Hf2N2S (space group Immm), nitrogen monovacancy by HSE06 -> ε(0/-) − Ev 3.02 eV, Ec − ε(0/-) 0.18 eV, ε(-/2-) − Ev 3.15 eV, Ec − ε(-/2-) 0.05 eV
Zn3Mn3O8 (zinc manganese oxide) (space group C2/m) by r2SCAN -> μ_0M_s 0.87 T
Sb4Se3S3 (space group Pmc21), (011) surface, ending in S over S, from the bulk band edges by r2SCAN+rVV10 -> ionization potential (IP) 6.0 eV
Sr11Mg2Si10 (strontium magnesium silicide) (space group C2/m), (001) surface, top layer a half layer of Sr, then Si by r2SCAN -> direction-averaged surface stress (tensile positive) 0.3 N/m